| Compound | Symmetry | Case | Functional | Calculated energy gap [eV] | measured |
|---|---|---|---|---|---|
| Fe4Pt3Ni2 | #12 | - | PBEsol+DMFT | 0.00 | - |
| MnCo2Tl3 | #123 | - | r²SCAN | 0.00 | - |
| PbNa2GeO4 | I222 | on the lattice of PbAg2GeO4 | SCAN0 | 4.77 | - |
| Ti2Co | #140 | - | HSE06 | 0.00 | Ti2Co (Fd-3m): band gap = 0 eV (a metal, no gap) |